First-principles data

DFT-r2SCAN gives Ag2PbTe3 in Cmc21 (on the lattice of Ag2GeTe3) a density of states within about 0.4 eV of the Fermi level of 0.606 states/eV per atom.

DFT-r2SCAN predicts that Sr₆AgIn in I4/mmm (-1.5% uniaxial strain along [110]) has a density of states within about 0.2 eV of the Fermi level of 0.967 states/eV per atom, an energy relative to the unstrained cell of 0.794 meV/atom and a uniaxial stress, positive in tension of -0.352 GPa.

MVS gives ordered Ba₀.₅Sr₀.₅MgAg in Fmm2 a density of states within about 0.4 eV of the Fermi level of 0.622 states/eV per atom.

DFT-PBEsol predicts that PbTl₂Se₂O₈ in R3̄m has a lowest optical phonon at the zone centre (negative if imaginary) of -41.25 cm⁻¹, a mean electronic relative permittivity of 4.301, a long-wavelength refractive index (mean over directions) of 2.074 and a birefringence (extraordinary less ordinary index) of 0.011.